| compound | space group | functional | energy of formation [eV/atom] |
|---|---|---|---|
| BaSr4Ta4O15 | P3m1 | r²SCAN | -3.3 |